DFT results

compound & space group & case & theory & remark & result & measured \\
\hline
intermetallic CaLaCuGa & F$\bar{4}$3m, cubic & - & PBEsol & - & B$_{0}$ 53 GPa & - \\
intermetallic Ba$_{2}$CoGa & R3m, rhombohedral & -0.5% uniaxial strain along [11-20] & r2SCAN & - & lowest zone-centre optic mode frequency (negative when imaginary) 30.69 cm-1 & - \\
CuGaTe$_{2}$ (copper gallium telluride) & Cm, monoclinic & - & PBEsol & - & calculated electronic band gap 0.00 eV & CuGaTe2 (chalcopyrite, I-42d): band gap 1.2 eV (300 K) \\
Mg2SnGeO6 & C2/m & - & MACE-MPA-0+D3(BJ) (machine-learned potential) & doubtful: the cell and its end members may not have kept one structure & ΔE$_{mix}$ vs. Cmcm MgGeO$_{3}$ and Cmcm MgSnO$_{3}$ 7.775 meV/atom & - \\